PBEsol run on rhombohedral Ba6IrPt (space group R-3) finished: heat of formation = -0.30 eV per atom
vdW-DF-cx run on hexagonal MgSc2B6 (space group P6/mmm) (remark: doubtful: it includes the strain energy of another functional's geometry) finished: heat of formation = -0.66 eV per atom
PET-OMat-S (machine-learned potential) run on orthorhombic CaAg2Sn (space group Pmmn) (remark: doubtful: it relaxed to a cell whose proportions differ from the given one's by over 8%) finished: heat of formation = -0.35 eV per atom
PBEsol run on Ti2Ni2InSb (space group I-42d) finished: heat of formation = -0.52 eV per atom
SevenNet-0 (machine-learned potential) run on tetragonal BaAg2Sb2 (space group P4/nmm) finished: heat of formation = -0.51 eV per atom
HSE06 run on Zr3PtPd2Al3 (space group P-62m) (remark: doubtful: it includes the strain energy of another functional's geometry) finished: heat of formation = -0.98 eV per atom
HSE06 run on monoclinic Sc4SbS4 (space group C2/m) finished: heat of formation = -1.88 eV per atom
r2SCAN run on monoclinic ordered In0.2Ga0.4Al0.4P (space group Cm) finished: heat of formation = -0.57 eV per atom
optPBE-vdW run on monoclinic Bi2Sb4S4Te5 (space group Cm) (remark: doubtful: it includes the strain energy of another functional's geometry) finished: heat of formation = -0.24 eV per atom
r2SCAN run on orthorhombic TiCu3Ag5 (space group Imm2) finished: heat of formation = 0.16 eV per atom
SevenNet-0 (machine-learned potential) run on orthorhombic Cu2ZnSiS2Te2 (space group Fmm2) finished: heat of formation = -0.34 eV per atom
PET-MAD-S 1.6 (machine-learned potential) run on tetragonal SrTaIr (space group P4/nmm) finished: heat of formation = -0.44 eV per atom
MS1 run on tetragonal Sc5SiS4 (space group I4/m) (remark: doubtful: it includes the strain energy of another functional's geometry) finished: heat of formation = -1.72 eV per atom
LDA run on monoclinic SrGaTaO5 (space group C2/c) (remark: doubtful: it includes the strain energy of another functional's geometry) finished: heat of formation = -2.98 eV per atom
HSE06 run on MgHgZn2Se4 (space group I-4) finished: heat of formation = -0.86 eV per atom
r2SCAN run on trigonal Ru4Co9Cu (space group P3m1) (remark: doubtful: it includes the strain energy of another functional's geometry) finished: heat of formation = 0.18 eV per atom
optB88-vdW run on monoclinic Y3Al3In2N8 (space group P2/m) (remark: doubtful: it includes the strain energy of another functional's geometry) finished: heat of formation = -1.22 eV per atom
OFR2 run on orthorhombic InGa2NAs2 (space group Imm2) (remark: doubtful: it includes the strain energy of another functional's geometry) finished: heat of formation = -0.19 eV per atom
LDA run on orthorhombic HfZr2Ti3Sn3 (space group Amm2) (remark: doubtful: it includes the strain energy of another functional's geometry) finished: heat of formation = -0.47 eV per atom
MACE-MPA-0 (machine-learned potential) run on orthorhombic SnSi4C3Ge2 (space group Imm2), sheet, 1 layer thick (remark: doubtful: it includes the strain energy of another functional's geometry) finished: heat of formation = 0.22 eV per atom
WC run on orthorhombic zinc orthovanadate (space group Cmce) finished: heat of formation = -2.07 eV per atom
PBEsol run on hexagonal Co5Ni (space group P-62m) finished: heat of formation = -0.01 eV per atom
vdW-DF-cx run on Cd3Zn5Se4Te4 (space group R3m) (remark: doubtful: it includes the strain energy of another functional's geometry) finished: heat of formation = -0.40 eV per atom
PBEsol run on trigonal Ru2NiCu5 (space group P3m1) finished: heat of formation = 0.16 eV per atom